* gaseous V(SH)3, name: tris(sulfanyl)vanadium: ωB97X-D3(BJ) zero-point vibrational energy 0.739 eV, lowest vibrational frequency in the harmonic approximation 79 cm⁻¹, highest harmonic vibrational frequency 2738 cm⁻¹
* gaseous MnCl(CO)5⁺, doublet, cation of: pentacarbonylchloromanganese: ωB97X-D3(BJ) (remark: a ground state's spin is unsure) zero-point vibrational energy 1.173 eV
* gaseous InH(OMe)⁺, singlet, cation of: hydrido(methoxo)indium: ωB97X-D3(BJ) zero-point vibrational energy 1.317 eV, lowest vibrational frequency in the harmonic approximation 73 cm⁻¹, highest harmonic vibrational frequency 3183 cm⁻¹
* gaseous SnMeF⁺, doublet, cation of: fluoro(methyl)tin: ωB97X-D3(BJ) zero-point vibrational energy 0.983 eV, lowest vibrational frequency in the harmonic approximation 63 cm⁻¹, highest harmonic vibrational frequency 3248 cm⁻¹
* gaseous MoMeCl4, name: tetrachloro(methyl)molybdenum: ωB97X-D3(BJ) zero-point vibrational energy 1.142 eV
* gaseous Zn(CF3)2⁻, doublet, anion of: bis(trifluoromethyl)zinc: ωB97X-D3(BJ) zero-point vibrational energy 0.672 eV
* gaseous AlF3(SMe2)⁺, doublet, in loosely held pieces, cation of: (dimethyl sulfide)trifluoroaluminium: ωB97X-D3(BJ) zero-point vibrational energy 2.281 eV
* gaseous MoMeF3⁺, doublet, cation of: trifluoro(methyl)molybdenum: ωB97X-D3(BJ) zero-point vibrational energy 1.148 eV, lowest vibrational frequency in the harmonic approximation 50 cm⁻¹, highest harmonic vibrational frequency 3149 cm⁻¹